Computed values

With LAK, we obtain for aluminum on hafnium's site in a stack of monoclinic HfO₂(001) sandwiched between Ti₃AlC(001) electrodes (2.8 Å from the electrode surface plane at interface 1, coordinated by 6 O, 7.5×10¹³ cm⁻²) (remark: one site in one model; far spins add noise; not checked against measurements) a formation energy at the electrode's Fermi level (against fcc Al and hcp Hf) of 0.75 eV. With r²SCAN on r²SCAN+rVV10 geometries, we obtain for a C atom (in C4F3; bonded to F and 2 C) of reacted hexafluorobutadiene (split into C4F3 (on Si and Ti) and 3 × F (on Ti)) on clean C54-TiSi₂(001) (surface concentration Γ = 0.64 nm⁻²) (remark: the thin slab distorts; the surface is metastable, as it has a lower form; other products may be lower) a Bader charge of C (ground state) of 0.64 e, a Bader charge of C (with the core hole, counting its charge) of -0.53 e and an adsorbate's gain of Bader electrons with the core hole (which overstates the charge transfer) of 0.86. Calculations on a Si atom (bonded to 3 O at 1.65 to 1.75 Å and 1 Hf at 2.68 Å; 1.4 Å from the defect's centre; 0.3 Å into the amorphous SiO2 from the interface) at an O vacancy (charge -2; 0.3 Å into the orthorhombic Hf0.5Zr0.5O2 from the interface) in a stack of Hf₀.₅Zr₀.₅O₂ (orthorhombic, (100) orientation) on SiO₂ (amorphous) with r²SCAN ΔSCF on HSE06 geometries (remark: atoms' shifts narrowly missed their lab check; one small model of the interface; the alloy is an ordered stand-in; the frozen core made Si's shifts 12% too large in test molecules) yield a core-level Si 2p binding-energy shift (relative to the same atom without the defect) of -2.34 eV. With PBE0-D3(BJ), we obtain for the gas-phase reaction CoCp2 + NH3 → CoCp(NH2) + CpH (remark: not checked against measurements; a ground state's spin is unsure) a reaction enthalpy at 298 K of 118.0 kJ/mol and a reaction entropy at 298 K and 1 bar of 56 J/(mol K). With rev-vdW-DF2, we obtain for the reaction cyclo[C(CH2CH3)CH2CH2CHCH]* → EtCpH* + H* on Si-terminated NiSi2(111) (EtCpH: 1-ethylcyclopentadiene) (remark: not checked against measurements) a reaction energy (each species adsorbed separately) of 0.25 eV. With harmonic transition-state theory on r²SCAN+rVV10//rev-vdW-DF2, we obtain for cyclo[CCHCHCHCHCH]* + O* → cyclo[CCCHCHCHCH]* + OH* on Rh(111) (remark: the same calculation in rev-vdW-DF2 missed its lab check on barriers; the slab's lower magnetic state isn't used) a log10 of the forward rate constant in s⁻¹ (200 °C, per site at unit coverages) of -2.8, a log10 of the forward rate constant in s⁻¹ (300 °C, per site at unit coverages) of 0.0, a log10 of the forward rate constant in s⁻¹ (400 °C, per site at unit coverages) of 2.0 and a log10 of the backward rate constant in s⁻¹ (300 °C, per site at unit coverages) of 5.1. With DFT (r2SCAN), we obtain for Mg diffusion by exchange with a vacancy in NiAl (nickel monoaluminide) in Pm3̄m (substitutional on the Al site, paired with V_Al) a Bader charge of Mg (in the lowest state) of 1.59 e, a magnetic moment of Mg (in the lowest state) of 0.0 μB, a relaxation volume (in the lowest state) of -3.3 Å³, a shortest Mg-Ni distance (in the lowest state) of 2.55 Å and a shortest Mg-Al distance (in the lowest state) of 2.80 Å. With RPBE//rev-vdW-DF2, we obtain for the H-transfer step from adsorbed AlH₂Cl to the Ru(0001) surface, AlH₂Cl* → AlHCl* + H* (remark: this method puts whole depositions too far uphill) a reaction energy (each species adsorbed separately) of -0.04 eV. Calculations on the gas-phase ion-pair formation e⁻ + MoCp2(OH) → MoCp(OH)⁺ + Cp⁻ + e⁻ with r²SCAN-D4//ωB97X-D3(BJ) (remark: not checked against measurements) yield a thermochemical threshold energy at 0 K of 7.46 eV. Calculations on interstitial H near the interface of SiO₂ with the polar 4H-SiC faces, (0001) and (000-1) (0.6 Å into the amorphous SiO2 from interface 1, the Si face, (0001), of 4H-SiC against SiO2, bonded to 1 Si at charge +1, bonded to 1 Si at charge -1) with DFT (r2SCAN) (remark: one site in one model; the same calculation in HSE06 missed its lab check) yield an effective correlation energy U (charge 0) of 1.02 eV. Calculations on Zn/Hf co-substituted wurtzite GaN with cation-site fractions of 16.7% Zn and 16.7% Hf (0 GPa, Ga₃₂Zn₈Hf₈N₄₈ quasirandom supercell, single configuration, one polar domain) with hybrid DFT (HSE06) (remark: not checked against measurements) yield an elastic constant C11 of 299 GPa, an elastic constant C12 of 133 GPa, an elastic constant C13 of 112 GPa, an elastic constant C33 of 270 GPa and an elastic constant C44 of 81 GPa. With ωB97M-V//ωB97X-D3(BJ), we obtain for the gas-phase dissociative electron attachment e⁻ + Mg(tBu)Cl → MgCl + tBu⁻ (remark: not checked against measurements) a thermochemical threshold energy at 0 K of 2.24 eV. With ωB97X-D3(BJ), we obtain for gaseous AlMe2(NMe3) (name: dimethyl(trimethylamine)aluminium) a zero-point energy of 5.322 eV. Calculations on the reactant complex of the gas-phase ligand exchange Ru(EtCp)(dmpd) + AlH3 → RuH(EtCp) + AlH2(dmpd) (singlet; dmpd: 2,4-dimethylpentadienyl) with ωB97M-V//ωB97X-D3(BJ) (remark: not checked against measurements) yield an enthalpy at 298 K relative to the separated reactants of -83.5 kJ/mol. With ωB97X-D3(BJ), we obtain for gaseous Si(OEt)4⁺ (doublet, cation of: tetraethoxysilane (TEOS)) a shortest Si-O distance (center to ligand) of 1.589 Å, a longest Si-O distance (center to ligand) of 1.783 Å, a smallest O-Si-O angle of 101 degrees and a largest O-Si-O angle of 120 degrees. With B2GP-PLYP-D3(BJ)//ωB97X-D3(BJ), we obtain for the gas-phase dissociation APTES → CH3CH2OSi(CH2CH2CH2)(OCH2CH3)2 + NH2 (parent molecule: (3-aminopropyl)triethoxysilane) (remark: not checked against measurements) a bond dissociation energy at 0 K of 3.54 eV. With RPBE//rev-vdW-DF2, we obtain for the reaction CH2CH* → C2H2* + H* on Mo(110) (remark: the saddle is mainly another motion than the bond's breaking) an activation barrier from the adsorbed reactant of 0.05 eV. Calculations on a Si atom (in Cl5Si2; bonded to 3 Cl and Si) of the adsorbed product of the step O-H* + Si2Cl6 → O-Si(SiCl3)Cl2* + HCl (SiCl3 = trichlorosilyl) on hydroxylated monoclinic HfO2(-111), with 2.3 terminal OH and 2.3 bridging OH per nm² (coverage 0.76 per nm²) with r²SCAN ΔSCF on r²SCAN+rVV10 geometries (remark: not checked against measurements; the product may have lower forms) yield a core-level Si 2p3/2 binding-energy shift (relative to Si bonded to 3 Cl and Si in gaseous Si2Cl6) of -2.40 eV, an initial-state part of the Si 2p3/2 shift (relative to Si bonded to 3 Cl and Si in gaseous Si2Cl6) of -1.47 eV and a final-state (screening) part of the Si 2p3/2 shift (relative to Si bonded to 3 Cl and Si in gaseous Si2Cl6) of -0.93 eV. With spin-polarized r²SCAN+rVV10 on geometries relaxed without spin, we obtain for a shorted metal-ferroelectric-metal structure of Pca2_1 Hf₀.₅Zr₀.₅O₂(001) with Ti-terminated TiC(111) as top and bottom electrodes (ordered alloy, 8 cation layers thick, TiC (NaCl structure) strained to the film's in-plane lattice, single-domain state, abrupt interfaces, polarization zero at cubic fluorite) (remark: the same calculation in r2SCAN+rVV10 missed its lab check; includes any change in the interface's bonding) a change in the electron barrier on polarization switching (pointing away from the electrode minus toward it) of 0.24 eV. Calculations on methanesulfonic acid adsorbed on bare TiN(100) (1.16 nm² cell) with RPBE//r²SCAN+rVV10 (remark: not checked against measurements) yield a molecular adsorption energy (negative if bound) of 0.14 eV. With DFT (LDA), we obtain for an antiparallel-stacked HfS₂ bilayer in the AbC AcB configuration (biaxial strain ε = +4%, site order: bottom to top, uppercase = anion) (remark: not checked against measurements) a valence band maximum relative to the vacuum above of -6.580 eV and a conduction band minimum relative to the vacuum above of -5.292 eV. Calculations on interstitial H in amorphous In-Ga oxide (In:Ga = 1:1) (charge -1, as a hydroxyl whose O is bonded to Ga at 1.94 Å, In at 2.09 Å, with the next O 1.54 Å from H) with DFT (r2SCAN) (remark: a learned potential made the glass; this method's wavenumbers just missed their lab check) yield a harmonic O-H stretch wavenumber of 2937 cm-1, a O-H bond length of 1.002 Å and a Bader charge of H of 0.62 e. With DFT (r2SCAN), we obtain for a Si–vacancy defect pair (SiHf–VZr) in HfZrO₄ (hafnium zirconate) in Pc (polar orthorhombic phase, Hf and Zr in alternate (001) planes, charge -4, C1 symmetry, local vibrational mode: the 2nd highest of 4, mainly a stretch of O-Si) a share of the mode's kinetic energy (on an O 1.63 Å from the defect's Si) of 0.52, a share of the mode's kinetic energy (on the defect's Si) of 0.33, a share of the mode's kinetic energy (on an O 1.58 Å from the defect's Si) of 0.06 and a share of the mode's kinetic energy (on an O 1.68 Å from the defect's Si) of 0.03. With scalar-relativistic PBE0, we obtain for the isolated neutral Br–Y diatomic system (lowest electronic state found, relative to the separated-atom limit) (remark: not checked against measurements) an interaction energy (2.2 Å apart) of -3.657 eV.